Relaxed structures from a DFT study of Nb on Al's site in Al7BN8 (Cm)

They can include metastable forms and reference structures, such as a clean host or a free molecule. Learned potentials proposed many of the starting structures, and made any amorphous part.

A periodic cell (Al41B6N48Nb, charge +2), relaxed in r2SCAN with forces of up to 0.26 eV/Å left:
96
Lattice="9.7657 0 0.0055 4.8829 -9.1373 0.0027 -0.0177 0 -10.5579" pbc="T T T"
Al 4.858 -3.038 -10.55
N 12.896 -6.112 -10.512
N 8.013 -3.057 -10.534
Al 9.887 -3.049 -10.53
N 3.141 -0.018 -10.548
Al 5.009 -0.016 -10.548
Al 12.229 -7.658 -9.756
N 5.576 -7.643 -9.768
Al 7.483 -7.636 -9.7
Al 7.361 -4.539 -9.651
Al 7.363 -1.575 -9.659
N 10.36 -7.587 -9.626
Al 2.472 -4.613 -9.634
N 10.369 -4.593 -9.617
N 5.465 -4.55 -9.618
Al 2.486 -1.486 -9.641
N 5.491 -1.548 -9.629
N 10.358 -1.479 -9.619
N 12.965 -7.935 -8.056
Nb 5.043 -7.702 -7.909
Al 9.802 -4.537 -7.862
Al 9.784 -1.613 -7.863
Al 4.962 -1.5 -7.858
N 7.884 -7.729 -7.795
Al 9.866 -7.605 -7.839
Al 4.931 -4.52 -7.848
N 7.899 -4.461 -7.801
N 7.891 -1.749 -7.793
N 3.052 -1.376 -7.787
N 2.999 -4.672 -7.729
N 10.428 -9.121 -6.984
Al 7.41 -6.066 -6.962
N 5.524 -6.042 -6.966
N 10.609 -6.031 -6.967
B 7.326 -3.066 -6.997
N 10.418 -3.06 -6.974
N 5.688 -3.036 -7.001
N 0.874 -0.119 -6.956
B 2.532 -0.052 -6.958
Al 7.371 -0.135 -6.981
Al 2.484 -2.974 -6.946
B 12.079 -5.676 -6.758
N 7.877 -9.134 -5.395
N 12.715 -6.016 -5.4
N 7.855 -3.049 -5.397
Al 9.773 -9.129 -5.258
N 12.895 -9.131 -5.266
Al 9.748 -3.048 -5.256
N 8.003 -6.081 -5.243
Al 9.866 -6.077 -5.201
Al 4.856 -6.049 -5.228
N 3.129 -3.025 -5.235
Al 5.006 -3.025 -5.243
Al 0.107 -0.022 -5.194
N 5.482 -7.575 -4.383
Al 7.375 -7.577 -4.36
N 10.374 -7.627 -4.352
Al 12.239 -7.638 -4.372
N 5.496 -1.486 -4.35
Al 7.371 -1.497 -4.359
N 5.49 -4.57 -4.348
Al 7.371 -4.586 -4.35
Al 2.476 -4.472 -4.296
N 10.372 -4.532 -4.328
N 10.386 -1.559 -4.344
Al 2.5 -1.542 -4.34
Al 4.953 -7.618 -2.591
Al 9.842 -7.602 -2.569
Al 9.832 -4.576 -2.553
Al 4.96 -4.537 -2.571
Al 4.957 -1.532 -2.57
Al 9.84 -1.528 -2.576
N 12.808 -7.726 -2.543
N 7.922 -7.486 -2.523
N 7.919 -4.697 -2.517
N 3.046 -4.43 -2.489
N 3.043 -1.655 -2.507
N 7.925 -1.409 -2.537
N 5.714 -6.082 -1.761
N 0.669 -0.001 -1.755
N 10.594 -9.136 -1.741
B 7.348 -6.082 -1.738
N 10.437 -6.091 -1.707
Al 12.274 -6.09 -1.702
B 2.455 -3.041 -1.702
N 5.547 -3.039 -1.7
Al 7.386 -3.048 -1.701
N 10.595 -3.043 -1.718
Al 2.509 -0.002 -1.714
B 7.339 -0.032 -1.749
N 7.864 -0.041 -0.198
N 7.883 -6.076 -0.132
N 2.978 -3.051 -0.086
Al 9.75 -0.046 -0.069
Al 5.019 -6.051 -0.035
Al 9.778 -6.076 -0.001

A periodic cell (Al41B6N48Nb), relaxed in r2SCAN with forces of up to 0.32 eV/Å left:
96
Lattice="9.7657 0 0.0055 4.8829 -9.1373 0.0027 -0.0177 0 -10.5579" pbc="T T T"
N 3.14 -0.017 -10.55
Al 5.014 -0.011 -10.552
N 12.89 -6.088 -10.545
N 8.012 -3.051 -10.544
Al 9.89 -3.046 -10.524
N 5.545 -7.643 -9.791
Al 7.456 -7.639 -9.693
N 10.346 -7.585 -9.652
Al 12.228 -7.574 -9.655
Al 2.479 -4.594 -9.645
N 5.48 -4.55 -9.632
N 10.366 -4.594 -9.633
Al 7.366 -4.539 -9.646
N 5.484 -1.553 -9.646
Al 7.355 -1.575 -9.648
Al 2.497 -1.49 -9.628
N 10.378 -1.494 -9.619
Nb 5.062 -7.781 -7.924
Al 9.86 -7.609 -7.853
Al 9.809 -4.535 -7.856
Al 5.002 -1.509 -7.852
Al 9.72 -1.495 -7.853
N 7.892 -7.736 -7.815
N 12.703 -7.328 -7.788
N 3.009 -4.643 -7.806
Al 4.914 -4.569 -7.849
N 7.894 -4.471 -7.808
N 7.834 -1.766 -7.795
N 3.091 -1.392 -7.787
Al 12.375 -9.112 -7.078
N 10.48 -9.122 -7.01
Al 7.375 -6.084 -6.972
N 10.549 -6.048 -7.009
B 12.191 -6.031 -7.024
N 5.678 -3.065 -7.007
B 7.3 -3.067 -7.015
Al 2.475 -3.013 -6.984
N 10.394 -3.015 -7.006
N 5.504 -6.053 -6.926
N 0.986 -0.136 -6.886
B 2.547 -0.082 -6.941
N 12.726 -6.068 -5.38
N 7.857 -3.06 -5.398
N 3.051 -0.01 -5.378
N 12.924 -9.134 -5.286
N 8.014 -6.096 -5.251
Al 9.893 -6.082 -5.255
N 3.126 -3.043 -5.257
Al 5.002 -3.048 -5.258
Al 9.755 -3.046 -5.284
Al 4.94 0 -5.289
Al 4.846 -6.076 -5.231
Al 0.137 -0.031 -5.199
N 5.507 -7.594 -4.357
Al 7.395 -7.59 -4.368
N 10.391 -7.631 -4.362
Al 12.266 -7.642 -4.387
Al 7.374 -4.602 -4.367
Al 2.481 -4.526 -4.364
N 10.37 -4.535 -4.352
Al 2.514 -1.559 -4.357
N 5.513 -1.503 -4.363
Al 7.388 -1.496 -4.394
N 5.494 -4.582 -4.342
N 10.395 -1.572 -4.33
Al 4.96 -7.631 -2.58
Al 9.845 -7.603 -2.588
Al 9.84 -4.577 -2.579
Al 4.953 -4.542 -2.582
Al 4.966 -1.536 -2.588
Al 9.839 -1.531 -2.573
N 12.809 -7.742 -2.533
N 7.926 -7.493 -2.522
N 7.924 -4.7 -2.524
N 3.039 -4.436 -2.519
N 3.05 -1.654 -2.519
N 7.924 -1.404 -2.537
N 10.59 -9.136 -1.752
N 5.71 -6.081 -1.761
B 7.347 -6.085 -1.74
N 10.431 -6.091 -1.723
Al 12.269 -6.093 -1.718
N 10.593 -3.05 -1.721
B 2.46 -3.047 -1.715
N 5.547 -3.042 -1.708
Al 7.387 -3.049 -1.712
N 0.659 -0.014 -1.729
Al 2.503 -0.01 -1.71
B 7.331 -0.005 -1.737
N 7.836 -0.008 -0.15
N 7.877 -6.079 -0.14
N 2.984 -3.045 -0.117
Al 5.011 -6.052 -0.03
Al 9.775 -6.076 -0.01
Al 4.879 -3.044 0.004
Al 9.722 -0.055 -0.029

A periodic cell (Al41B6N48Nb, atomic moments summing to 1.4 μB), relaxed in r2SCAN with forces of up to 0.21 eV/Å left:
96
Lattice="9.7657 0 0.0055 4.8829 -9.1373 0.0027 -0.0177 0 -10.5579" pbc="T T T"
N 12.898 -6.09 -10.536
N 8.015 -3.04 -10.54
Al 9.892 -3.042 -10.528
Al 5.021 -0.005 -10.55
N 5.583 -7.642 -9.832
Al 7.445 -7.63 -9.711
Al 7.369 -4.533 -9.653
Al 7.368 -1.555 -9.651
N 10.35 -7.584 -9.646
Al 12.248 -7.571 -9.629
Al 2.486 -4.598 -9.646
N 10.372 -4.59 -9.635
N 5.485 -4.544 -9.644
Al 2.496 -1.485 -9.64
N 5.495 -1.548 -9.643
N 10.371 -1.483 -9.624
Nb 5.054 -7.75 -7.894
Al 9.831 -7.615 -7.856
Al 9.816 -4.56 -7.86
Al 4.921 -4.545 -7.866
Al 9.785 -1.575 -7.851
Al 4.981 -1.505 -7.86
N 7.861 -7.734 -7.818
N 12.668 -7.373 -7.774
N 3.013 -4.666 -7.807
N 7.904 -4.443 -7.812
N 7.883 -1.685 -7.795
N 3.076 -1.41 -7.794
N 10.434 -9.125 -6.997
Al 12.299 -9.101 -7.01
Al 7.373 -6.067 -6.977
N 10.538 -6.067 -7.002
B 12.173 -6.071 -7.008
N 10.411 -3.066 -6.992
Al 2.486 -3.043 -6.983
N 5.696 -3.036 -7.016
B 7.317 -3.04 -7.009
N 5.513 -6.005 -6.947
N 0.944 -0.194 -6.913
B 2.509 -0.107 -6.946
N 12.724 -6.076 -5.374
N 7.859 -3.051 -5.401
N 3.024 -0.017 -5.383
N 8.01 -6.093 -5.255
Al 9.757 -3.058 -5.276
N 3.131 -3.048 -5.258
Al 5.008 -3.044 -5.262
Al 4.911 -0.003 -5.276
N 8.022 0.001 -5.263
Al 4.848 -6.071 -5.247
Al 9.887 -6.087 -5.248
Al 0.123 -0.04 -5.213
N 5.499 -7.596 -4.377
Al 7.386 -7.59 -4.375
N 10.383 -7.636 -4.357
Al 12.26 -7.641 -4.367
N 5.495 -4.58 -4.35
Al 7.373 -4.6 -4.369
Al 2.485 -4.532 -4.36
Al 2.506 -1.566 -4.357
N 5.507 -1.503 -4.359
Al 7.381 -1.497 -4.375
N 10.373 -4.543 -4.348
N 10.388 -1.578 -4.336
Al 4.968 -7.629 -2.588
Al 9.843 -7.602 -2.583
Al 9.844 -4.579 -2.574
Al 4.956 -4.54 -2.585
Al 4.965 -1.534 -2.583
Al 9.841 -1.533 -2.575
N 12.815 -7.741 -2.525
N 7.926 -7.49 -2.528
N 7.929 -4.691 -2.529
N 3.042 -4.436 -2.517
N 3.05 -1.656 -2.522
N 7.927 -1.402 -2.528
N 5.717 -6.076 -1.774
N 10.597 -9.134 -1.748
B 12.221 -9.136 -1.728
B 7.35 -6.077 -1.743
N 10.439 -6.092 -1.722
Al 12.277 -6.094 -1.707
N 10.596 -3.05 -1.723
B 2.463 -3.048 -1.717
N 5.55 -3.04 -1.711
Al 7.39 -3.045 -1.707
N 0.666 -0.018 -1.748
Al 2.506 -0.008 -1.714
N 12.734 -9.135 -0.134
N 7.893 -6.064 -0.149
N 2.986 -3.043 -0.117
Al 5.024 -6.067 -0.032
Al 9.783 -6.078 -0.009
Al 4.884 -3.04 0
N 3.168 -0.017 0.002
Al 9.743 -0.015 -0.038

A periodic cell (Al41B6N48Nb, charge -2), relaxed in r2SCAN with forces of up to 0.26 eV/Å left:
96
Lattice="9.7657 0 0.0055 4.8829 -9.1373 0.0027 -0.0177 0 -10.5579" pbc="T T T"
Al 14.538 -9.124 -10.509
Al 5.023 -6.093 -10.541
Al 9.79 -6.095 -10.534
N 12.908 -6.13 -10.501
Al 4.871 -3.04 -10.534
N 8.007 -3.037 -10.525
Al 9.882 -3.037 -10.499
N 3.165 -0.019 -10.527
Al 5.046 -0.012 -10.545
N 5.635 -7.642 -9.772
Al 12.325 -7.706 -9.585
Al 7.473 -7.641 -9.636
N 10.4 -7.603 -9.639
Al 2.488 -4.624 -9.612
N 10.371 -4.592 -9.609
N 5.484 -4.548 -9.627
Al 7.37 -4.535 -9.632
N 5.515 -1.553 -9.637
Al 2.483 -1.482 -9.607
Al 7.413 -1.502 -9.61
N 10.366 -1.491 -9.609
Nb 4.714 -7.824 -7.972
N 7.985 -7.741 -7.775
Al 9.951 -7.591 -7.826
N 2.999 -4.59 -7.775
Al 4.911 -4.601 -7.841
N 7.879 -4.518 -7.793
Al 9.784 -4.505 -7.834
Al 5.009 -1.515 -7.849
N 3.099 -1.381 -7.782
Al 9.701 -1.446 -7.829
N 12.555 -7.206 -7.677
N 7.818 -1.876 -7.745
Al 7.507 -0.04 -7.116
N 5.489 -6.088 -6.957
Al 7.336 -6.139 -6.967
N 5.654 -3.088 -6.996
B 7.283 -3.123 -7.016
Al 2.46 -2.974 -6.969
N 10.379 -2.989 -6.985
B 2.534 -0.011 -6.97
N 5.615 -0.004 -6.998
N 10.502 -5.982 -6.946
B 12.132 -5.975 -6.943
N 0.992 -0.088 -6.943
N 7.847 -3.092 -5.37
N 7.932 -9.132 -5.347
Al 9.818 -9.135 -5.286
Al 4.856 -6.089 -5.252
N 12.722 -6.026 -5.321
Al 4.982 -3.06 -5.253
Al 9.743 -3.038 -5.265
Al 0.137 -0.013 -5.259
N 8.024 -0.001 -5.284
N 7.981 -6.099 -5.227
Al 9.851 -6.062 -5.217
N 3.105 -3.029 -5.23
N 10.382 -7.621 -4.361
Al 12.263 -7.633 -4.4
N 5.498 -1.513 -4.366
Al 7.377 -1.508 -4.412
N 5.5 -7.601 -4.346
Al 7.381 -7.595 -4.344
N 5.473 -4.589 -4.324
Al 7.351 -4.608 -4.34
Al 2.473 -4.509 -4.316
N 10.358 -4.521 -4.313
Al 2.499 -1.536 -4.344
N 10.384 -1.549 -4.332
N 12.806 -7.732 -2.565
Al 4.955 -7.642 -2.567
Al 9.841 -7.604 -2.583
Al 4.948 -4.555 -2.555
Al 4.949 -1.543 -2.59
Al 9.83 -1.516 -2.564
N 7.915 -1.436 -2.583
N 7.925 -7.491 -2.498
N 7.921 -4.702 -2.499
Al 9.836 -4.576 -2.541
N 3.033 -4.436 -2.475
N 3.036 -1.651 -2.5
N 5.679 -0.009 -1.783
B 7.323 -0.034 -1.785
N 5.713 -6.085 -1.739
B 7.355 -6.087 -1.707
N 10.441 -6.098 -1.704
Al 12.284 -6.122 -1.677
B 2.456 -3.049 -1.684
N 5.541 -3.042 -1.7
Al 7.385 -3.039 -1.693
N 10.585 -3.045 -1.701
N 0.646 -0.016 -1.697
Al 2.488 -0.003 -1.669
N 7.801 -0.042 -0.32
N 7.912 -6.075 -0.122
N 2.984 -3.05 -0.095

A periodic cell (Al41B6N48Nb, charge -2, atomic moments summing to 1.4 μB), relaxed in r2SCAN with forces of up to 0.24 eV/Å left:
96
Lattice="9.7657 0 0.0055 4.8829 -9.1373 0.0027 -0.0177 0 -10.5579" pbc="T T T"
Al 9.788 -6.098 -10.551
Al 5.046 -0.013 -10.553
N 12.911 -6.122 -10.515
Al 9.901 -3.058 -10.523
Al 4.894 -3.036 -10.545
N 8.024 -3.033 -10.529
N 3.17 -0.019 -10.537
Al 9.697 -0.011 -10.489
N 5.617 -7.609 -9.814
Al 7.456 -7.643 -9.651
N 10.385 -7.603 -9.652
Al 12.3 -7.685 -9.598
Al 2.5 -4.619 -9.626
N 10.383 -4.605 -9.625
N 5.495 -4.54 -9.632
Al 7.38 -4.532 -9.637
Al 2.512 -1.498 -9.63
N 5.525 -1.547 -9.64
Al 7.431 -1.494 -9.604
N 10.418 -1.538 -9.648
Nb 4.762 -7.78 -7.962
Al 5.003 -1.517 -7.856
Al 9.741 -1.442 -7.884
N 7.967 -7.749 -7.789
Al 9.932 -7.595 -7.839
N 3.015 -4.613 -7.788
Al 4.934 -4.583 -7.84
N 7.902 -4.498 -7.804
Al 9.8 -4.509 -7.849
N 3.095 -1.391 -7.792
N 12.521 -7.248 -7.699
N 7.845 -1.849 -7.738
Al 7.462 -0.022 -7.12
Al 7.379 -6.126 -6.973
N 10.509 -5.991 -6.963
B 12.138 -5.991 -6.964
N 5.677 -3.07 -6.999
B 7.311 -3.108 -7.008
Al 2.474 -2.991 -6.983
N 10.397 -2.996 -7.004
B 2.513 -0.033 -6.966
N 5.584 -0.006 -7
N 5.556 -6.038 -6.94
N 0.965 -0.117 -6.897
N 7.863 -3.086 -5.373
N 3.048 -0.002 -5.359
Al 9.814 -9.135 -5.285
N 12.92 -9.133 -5.299
Al 4.876 -6.079 -5.259
N 12.738 -6.037 -5.345
Al 5 -3.05 -5.259
Al 9.76 -3.036 -5.283
N 8.006 -6.1 -5.226
Al 9.87 -6.067 -5.229
N 3.122 -3.032 -5.244
Al 0.147 -0.018 -5.232
Al 7.387 -7.595 -4.354
N 10.396 -7.625 -4.365
Al 12.277 -7.633 -4.405
Al 2.507 -1.544 -4.352
N 5.515 -1.506 -4.367
Al 7.395 -1.502 -4.415
N 5.506 -7.592 -4.342
N 5.492 -4.579 -4.333
Al 7.371 -4.606 -4.349
Al 2.49 -4.517 -4.338
N 10.377 -4.524 -4.333
N 10.394 -1.56 -4.324
N 12.816 -7.733 -2.566
Al 4.966 -7.64 -2.564
Al 9.851 -7.606 -2.589
Al 9.849 -4.578 -2.563
Al 4.963 -4.546 -2.571
Al 4.965 -1.537 -2.593
Al 9.844 -1.521 -2.56
N 7.93 -1.425 -2.579
N 7.934 -7.494 -2.508
N 7.935 -4.698 -2.507
N 3.049 -4.44 -2.496
N 3.052 -1.654 -2.511
N 5.724 -6.074 -1.759
N 5.698 -0.005 -1.781
B 7.344 -0.021 -1.775
B 7.364 -6.083 -1.717
N 10.449 -6.098 -1.718
Al 12.291 -6.118 -1.69
B 2.476 -3.057 -1.7
N 10.605 -3.057 -1.72
N 5.56 -3.038 -1.711
Al 7.402 -3.034 -1.698
N 0.657 -0.018 -1.699
Al 2.497 -0.007 -1.68
N 7.829 -0.027 -0.295
N 7.913 -6.074 -0.131
N 3.014 -3.06 -0.114
Al 5.042 -6.067 -0.013

A periodic cell (Al41B6N48Nb, charge -4), relaxed in r2SCAN with forces of up to 0.16 eV/Å left:
96
Lattice="9.7657 0 0.0055 4.8829 -9.1373 0.0027 -0.0177 0 -10.5579" pbc="T T T"
Al 5.003 -6.086 -10.546
Al 9.78 -6.109 -10.545
N 12.889 -6.147 -10.489
Al 9.862 -3.062 -10.509
Al 4.865 -3.039 -10.546
N 7.987 -3.029 -10.514
N 5.616 -7.648 -9.805
Al 7.459 -7.647 -9.723
Al 2.485 -1.492 -9.694
Al 12.327 -7.732 -9.589
N 10.405 -7.619 -9.648
Al 2.478 -4.645 -9.585
N 10.36 -4.609 -9.6
N 5.472 -4.545 -9.618
Al 7.357 -4.523 -9.607
N 5.522 -1.548 -9.646
Al 7.423 -1.48 -9.608
N 10.361 -1.507 -9.641
Nb 4.697 -7.821 -7.987
N 7.974 -7.728 -7.874
Al 4.997 -1.515 -7.863
Al 9.706 -1.466 -7.855
N 3.089 -1.405 -7.879
Al 9.935 -7.602 -7.84
Al 4.907 -4.602 -7.832
N 7.874 -4.522 -7.771
Al 9.778 -4.519 -7.826
N 12.543 -7.203 -7.664
N 2.995 -4.593 -7.749
N 7.827 -1.883 -7.739
B 2.539 -0.018 -7.06
Al 7.496 -0.039 -7.122
Al 7.342 -6.176 -6.96
N 5.494 -6.089 -6.96
N 5.652 -3.086 -6.995
B 7.296 -3.131 -6.999
N 10.385 -2.998 -6.996
Al 2.468 -2.947 -6.961
N 0.965 -0.099 -7.012
N 5.608 -0.01 -7.001
N 10.492 -5.992 -6.942
B 12.137 -5.974 -6.924
N 3.037 0.001 -5.604
N 7.859 -3.108 -5.373
N 12.73 -6.018 -5.32
Al 9.765 -3.036 -5.264
Al 0.166 -0.02 -5.278
Al 4.888 -0.004 -5.273
N 8.038 -0.005 -5.298
N 7.972 -6.157 -5.208
Al 4.877 -6.103 -5.248
Al 9.836 -6.077 -5.212
Al 4.972 -3.057 -5.248
N 3.101 -2.981 -5.213
N 5.521 -7.615 -4.361
N 10.398 -7.622 -4.371
Al 12.271 -7.638 -4.4
N 5.516 -1.525 -4.377
Al 7.388 -1.514 -4.414
N 10.407 -1.549 -4.351
Al 7.453 -7.756 -4.268
N 5.473 -4.592 -4.327
Al 7.356 -4.64 -4.336
Al 2.478 -4.485 -4.312
N 10.357 -4.531 -4.318
Al 2.572 -1.387 -4.267
N 12.831 -7.754 -2.571
Al 9.751 -7.665 -2.607
Al 4.997 -7.638 -2.58
Al 4.932 -4.538 -2.556
Al 4.858 -1.494 -2.615
Al 9.873 -1.537 -2.58
N 7.944 -1.428 -2.592
N 7.91 -4.63 -2.498
Al 9.818 -4.607 -2.543
N 3.026 -4.522 -2.475
N 7.876 -7.273 -2.404
N 2.985 -1.889 -2.403
Al 2.571 -0.014 -1.905
N 5.72 -0.016 -1.779
B 7.351 -0.034 -1.798
Al 12.269 -6.172 -1.68
N 10.425 -6.14 -1.716
N 5.683 -6.047 -1.73
B 7.356 -6.019 -1.692
B 2.459 -3.129 -1.671
N 10.557 -3.1 -1.692
N 5.527 -3.013 -1.713
Al 7.371 -2.998 -1.697
N 0.688 -0.026 -1.738
N 7.84 -0.044 -0.332
N 7.904 -6.024 -0.088
N 2.98 -3.113 -0.063
N 3.177 -0.026 -0.074
Al 5.051 -0.018 -0.016
Al 9.719 -0.001 -0.014

A periodic cell (Al41B6N48Nb, charge -4, atomic moments summing to 1.4 μB), relaxed in r2SCAN with forces of up to 0.26 eV/Å left:
96
Lattice="9.7657 0 0.0055 4.8829 -9.1373 0.0027 -0.0177 0 -10.5579" pbc="T T T"
N 12.881 -6.141 -10.495
Al 9.869 -3.079 -10.521
Al 4.876 -3.035 -10.549
N 7.994 -3.024 -10.51
Al 9.725 -0.019 -10.543
N 5.595 -7.614 -9.841
Al 7.439 -7.647 -9.728
N 10.378 -7.618 -9.651
Al 2.501 -1.508 -9.705
N 10.399 -1.547 -9.667
Al 12.291 -7.713 -9.587
Al 2.479 -4.641 -9.595
N 10.362 -4.62 -9.608
N 5.472 -4.539 -9.616
Al 7.358 -4.52 -9.607
N 5.52 -1.544 -9.64
Al 7.429 -1.471 -9.593
Nb 4.742 -7.78 -7.982
N 7.945 -7.738 -7.874
Al 4.979 -1.518 -7.862
Al 9.734 -1.465 -7.896
N 3.074 -1.415 -7.877
Al 9.906 -7.61 -7.843
N 3 -4.62 -7.757
Al 4.918 -4.586 -7.824
N 7.887 -4.504 -7.774
Al 9.784 -4.524 -7.833
N 12.505 -7.25 -7.679
N 7.842 -1.857 -7.725
B 2.506 -0.037 -7.051
Al 7.439 -0.023 -7.114
Al 7.371 -6.163 -6.959
N 10.489 -6.003 -6.952
N 5.663 -3.072 -6.993
B 7.313 -3.118 -6.986
Al 2.47 -2.968 -6.968
N 10.39 -3.007 -7.004
N 0.924 -0.127 -6.952
N 5.564 -0.015 -6.991
N 5.545 -6.05 -6.942
B 12.136 -5.994 -6.938
N 3.019 -0.007 -5.596
N 7.865 -3.103 -5.369
N 12.737 -6.032 -5.338
Al 9.771 -3.035 -5.272
Al 4.869 -0.005 -5.257
N 8.039 -0.002 -5.305
N 7.987 -6.155 -5.202
Al 4.886 -6.096 -5.248
Al 9.847 -6.081 -5.217
N 3.106 -2.99 -5.22
Al 4.979 -3.05 -5.249
Al 0.164 -0.026 -5.244
N 10.402 -7.623 -4.371
Al 12.273 -7.639 -4.396
N 5.522 -1.523 -4.373
Al 7.393 -1.51 -4.407
Al 7.448 -7.751 -4.267
N 5.516 -7.607 -4.349
N 5.479 -4.583 -4.331
Al 7.362 -4.637 -4.337
Al 2.484 -4.497 -4.324
N 10.365 -4.535 -4.329
N 10.405 -1.561 -4.334
Al 2.569 -1.4 -4.268
N 12.832 -7.753 -2.564
Al 9.744 -7.675 -2.609
Al 4.997 -7.635 -2.568
Al 9.819 -4.61 -2.555
Al 4.932 -4.529 -2.564
Al 4.858 -1.482 -2.614
Al 9.875 -1.541 -2.567
N 7.947 -1.418 -2.578
N 7.912 -4.627 -2.499
N 3.028 -4.525 -2.486
N 7.87 -7.273 -2.404
N 2.986 -1.89 -2.408
Al 2.573 -0.016 -1.902
N 5.73 -0.012 -1.767
B 7.359 -0.025 -1.781
Al 12.263 -6.17 -1.687
N 10.42 -6.143 -1.724
N 5.683 -6.033 -1.742
B 7.351 -6.013 -1.694
B 2.463 -3.138 -1.678
N 10.563 -3.112 -1.7
N 5.531 -3.006 -1.717
Al 7.374 -2.994 -1.695
N 0.688 -0.027 -1.729
N 7.854 -0.031 -0.302
N 7.896 -6.023 -0.091
N 2.997 -3.122 -0.075
N 3.175 -0.026 -0.071
Al 5.01 -6.062 -0.012
Al 9.787 -6.111 0.004
Al 5.045 -0.019 -0.015

A periodic cell (Al41B6N48Nb, charge -3, atomic moments summing to 0.8 μB), relaxed in r2SCAN with forces of up to 0.25 eV/Å left:
96
Lattice="9.7657 0 0.0055 4.8829 -9.1373 0.0027 -0.0177 0 -10.5579" pbc="T T T"
Al 4.859 -3.042 -10.553
N 12.885 -6.131 -10.495
Al 9.867 -3.072 -10.52
N 7.99 -3.044 -10.519
N 5.594 -7.646 -9.836
Al 7.456 -7.646 -9.75
Al 2.491 -1.5 -9.702
Al 12.308 -7.666 -9.572
N 10.387 -7.614 -9.638
Al 2.473 -4.632 -9.595
N 10.357 -4.612 -9.606
N 5.468 -4.547 -9.618
Al 7.354 -4.533 -9.611
N 5.505 -1.552 -9.64
Al 7.39 -1.53 -9.624
N 10.366 -1.515 -9.648
Nb 4.9 -7.777 -7.965
N 7.912 -7.732 -7.881
Al 4.983 -1.508 -7.857
Al 9.719 -1.518 -7.874
N 3.073 -1.409 -7.874
Al 9.88 -7.613 -7.843
N 2.995 -4.62 -7.759
Al 4.901 -4.565 -7.833
N 7.877 -4.493 -7.773
Al 9.787 -4.542 -7.831
N 7.836 -1.817 -7.755
N 12.592 -7.257 -7.683
Al 12.353 -9.12 -7.083
B 2.529 -0.055 -7.057
Al 7.357 -6.146 -6.958
N 10.506 -6.027 -6.963
N 5.663 -3.064 -6.995
B 7.302 -3.096 -6.991
Al 2.471 -2.972 -6.963
N 10.389 -3.024 -6.998
N 0.932 -0.141 -6.984
N 5.583 -0.001 -6.998
N 5.491 -6.048 -6.945
B 12.159 -6.005 -6.941
N 3.022 -0.007 -5.605
N 7.86 -3.088 -5.38
N 12.728 -6.036 -5.334
Al 9.766 -3.041 -5.266
Al 4.875 -0.004 -5.258
N 8.041 -0.001 -5.289
Al 4.865 -6.09 -5.231
N 7.983 -6.15 -5.217
Al 9.852 -6.086 -5.223
N 3.108 -2.992 -5.221
Al 4.979 -3.047 -5.245
Al 0.158 -0.03 -5.237
N 5.517 -7.608 -4.363
N 10.398 -7.624 -4.366
Al 12.268 -7.64 -4.378
N 5.519 -1.519 -4.369
Al 7.388 -1.506 -4.393
Al 7.452 -7.748 -4.275
N 5.481 -4.584 -4.333
Al 7.363 -4.633 -4.343
Al 2.478 -4.495 -4.323
N 10.359 -4.538 -4.33
N 10.407 -1.562 -4.344
Al 2.574 -1.403 -4.269
Al 9.747 -7.672 -2.604
Al 4.999 -7.632 -2.578
Al 9.817 -4.611 -2.554
Al 4.929 -4.53 -2.565
Al 4.86 -1.484 -2.608
Al 9.875 -1.548 -2.576
N 7.946 -1.414 -2.556
N 12.832 -7.759 -2.541
N 7.909 -4.633 -2.506
N 3.024 -4.522 -2.486
N 7.871 -7.276 -2.411
N 2.985 -1.888 -2.409
Al 2.579 -0.018 -1.913
N 0.692 -0.027 -1.75
N 5.734 -0.012 -1.753
B 7.352 -0.023 -1.755
Al 12.261 -6.163 -1.686
N 10.42 -6.141 -1.719
N 5.683 -6.039 -1.742
B 7.35 -6.016 -1.706
B 2.457 -3.134 -1.681
N 10.56 -3.107 -1.698
N 5.527 -3.011 -1.714
Al 7.369 -3.006 -1.703
N 7.853 -0.033 -0.236
N 7.894 -6.029 -0.094
N 2.98 -3.112 -0.07
N 3.175 -0.027 -0.074
Al 5.008 -6.066 -0.017
Al 9.789 -6.107 0.006
Al 5.045 -0.016 -0.008
Al 9.74 -0.031 -0.043
